[r²SCAN ΔSCF on r²SCAN+rVV10 geometries] clean C54-TiSi2(001) slab, C atom (bonded to 3 F and C; C-F 1.32 to 1.41 Å, C-C 1.52 Å) of intact adsorbed hexafluoroacetylacetone (enol), adsorbed at a surface density of 0.64 × 10¹⁴ per cm² (remark: its lab check passed, but had no case like this; the thin slab distorts; the surface is metastable, as it has a lower form): core-level C 1s binding energy (from the Fermi level, calibrated to one measured line) = 292.31 eV
[HSE06 ΔSCF on r²SCAN+rVV10 geometries] am-HfO2 with a surface F concentration of 6.7 at./nm², C atom (bonded to H and 2 C; one of 5 alike) of intact adsorbed aniline, adsorbed at a surface density of 0.84 × 10¹⁴ per cm² (remark: its lab check passed, but had no case like this; one small patch, and a learned potential made the glass; the surface is metastable, as it has a lower form): core-level C 1s binding energy (from the vacuum level of the adsorbate-free surface, calibrated to one measured line) = 290.82 eV
[PBEsol ΔSCF on r²SCAN+rVV10 geometries] 0.25 ML O(hcp)/Ru(0001)-(2×2), C atom (bonded to 3 H and Si; C-Si 1.86 Å; one of 2 alike) of intact adsorbed SiMe3(NEt2), adsorbed at a surface density of 0.99 × 10¹⁴ per cm² (remark: its lab check passed, but had no case like this; the hole is probably overscreened in this small cell): core-level C 1s binding energy (from the Fermi level, calibrated to one measured line) = 284.24 eV
[r²SCAN ΔSCF on r²SCAN+rVV10 geometries] α-cristobalite SiO2(101) slab with 4.9 Si-bound CH3 per nm² of surface, surface C atom (bonded to 3 H, and to O of the adsorbate; 0.3 Å above the adsorbate-free surface's top heavy atom) beside reacted atomic O (turned into CH3O (with CH3 from the slab, on Si)), adsorbed at a surface density of 0.61 × 10¹⁴ per cm² (remark: its lab check passed, but had no case like this; other products may be lower): core-level C 1s binding energy (from the vacuum level of the adsorbate-free surface, calibrated to one measured line) = 291.61 eV
[r²SCAN ΔSCF on r²SCAN+rVV10 geometries] clean Mo(110), C atom (in CO; bonded to O, and to 3 Mo of the surface) of reacted CO2 (split into O (on Mo) and CO (on Mo)), adsorbed at a surface density of 0.89 × 10¹⁴ per cm² (remark: other products may be lower): core-level C 1s binding energy (from the Fermi level, calibrated to one measured line) = 284.71 eV
[HSE06 ΔSCF on r²SCAN+rVV10 geometries] gaseous (cyclopentadienyl)tris(dimethylamido)titanium (TiCp(NMe2)3), C atom (bonded to H, 2 C and Ti; one of 5 alike), isolated molecule: core-level C 1s binding energy (from the vacuum level, calibrated to one measured line) = 289.86 eV, core-level C 1s binding-energy shift (relative to C bonded to 4 H in gaseous CH4) = -0.98 eV
[HSE06 ΔSCF on r²SCAN+rVV10 geometries] (2×1)-reconstructed Si0.5Ge0.5(100) with each dimer atom capped by a single H, C atom (in C3H7O2; bonded to 2 H and 2 C) of reacted EtCOOH (turned into C3H7O2 (with H from the slab, on Si)), adsorbed at a surface density of 0.82 × 10¹⁴ per cm² (remark: one random arrangement of the alloy; other products may be lower): core-level C 1s binding energy (from the vacuum level of the adsorbate-free surface, calibrated to one measured line) = 289.89 eV
[r²SCAN ΔSCF on r²SCAN+rVV10 geometries] bare Co(0001), C atom (in C3H7ClSi; bonded to 2 H and 2 C) of reacted Si(nPr)Cl3 (split into C3H7ClSi (on Co) and 2 × Cl (on Co)), coverage 1.19 per nm² (remark: its lab check passed, but had no case like this; other products may be lower; the hole is probably overscreened in this small cell; a charge-transfer final state, so the main line may lie higher): core-level C 1s binding energy (from the Fermi level, calibrated to one measured line) = 284.72 eV
[PBEsol ΔSCF on r²SCAN+rVV10 geometries] CoSi2(111) without adsorbates, its outer trilayer consisting of one Co plane between two Si planes, C atom (bonded to H and 2 C; one of 5 alike) of intact adsorbed aniline, adsorbed at a surface density of 0.91 × 10¹⁴ per cm² (remark: its lab check passed, but had no case like this): core-level C 1s binding energy (from the Fermi level, calibrated to one measured line) = 284.50 eV
[r²SCAN ΔSCF on r²SCAN+rVV10 geometries] Ge(100)-(2×1) slab with one OH at the same end of every dimer in a row and one H at the opposite end, C atom (in C9H24HfN3; bonded to 3 H and N; one of 3 alike) of the adsorbed product of the step O-H* + Hf(NEtMe)4 → O-Hf(NEtMe)3* + HNEtMe, adsorbed at a surface density of 0.78 × 10¹⁴ per cm² (remark: its lab check passed, but had no case like this; the product may have lower forms): core-level C 1s binding energy (from the vacuum level of the adsorbate-free surface, calibrated to one measured line) = 290.45 eV
[r²SCAN ΔSCF on r²SCAN+rVV10 geometries] clean RuAl(110) surface, C atom (in C5H16NSi2; bonded to 3 H and Si; one of 5 alike) of reacted SiMe3(NHSiMe3) (split into C5H16NSi2 (on Ru) and CH3 (on Ru)), adsorbed at a surface density of 1.00 × 10¹⁴ per cm² (remark: its lab check passed, but had no case like this; other products may be lower): core-level C 1s binding energy (from the Fermi level, calibrated to one measured line) = 284.12 eV
[HSE06 ΔSCF on r²SCAN+rVV10 geometries] gaseous trifluoroacetic acid (CF3COOH), C atom (bonded to 2 O and C), isolated gas-phase molecule: core-level C 1s binding energy (from the vacuum level, calibrated to one measured line) = 296.65 eV, core-level C 1s binding-energy shift (relative to C bonded to 4 H in gaseous CH4) = 5.81 eV